Calculated properties

Compound & Symmetry & Case & Method & Remark & Result & experiment \\
\hline
N$_3$TiZr$_2$ & P2/m & neutral Ti vacancy (VTi), 24 atoms per supercell, pure elements as reference & r2SCAN & - & E$_f$ 2.45 eV & - \\
Cu$_3$Ni & Pmmm & (110) slab, 6.1 Å slab & PBE & doubtful: it includes the strain energy of another functional's geometry & surface energy 1.84 J m⁻² & - \\
Fe$_3$Mn & Pm$\bar{3}$m & - & PBEsol & doubtful & theoretical density 9.261 g/cm^3; mean nearest-neighbour distance 2.416 Å; length of lattice vector a 3.417 Å; mean Fe–neighbor distance (12 nearest neighbors) 2.416 Å; mean Mn–neighbor distance (12 nearest neighbors) 2.416 Å & - \\
BeBr2 & Ibam & - & rev-vdW-DF2 & - & ΔE$_f$ -1.25 eV per atom & formation enthalpy = -88 kcal/mol \\
Au$_2$MgPbSn$_2$ & R3m & - & PBE & - & density of electronic states g(E) within roughly 0.4 eV on either side of the Fermi level 0.388 states/eV per atom & - \\
ZrMoS4 & Pmma & - & r2SCAN+rVV10 & - & density of electronic states g(E) within roughly 0.4 eV on either side of the Fermi level 0.500 states/eV per atom & - \\
Fe$_2$Ni & Immm & (010) slab, 5.1 Å slab & PBEsol & - & work function φ 4.64 eV & - \\
ordered MoS$_{1.5}$Te$_{0.5}$ & P2$_1$/m & two-dimensional crystal, 2L & vdW-DF-cx & - & calculated bandgap 1.04 eV & - \\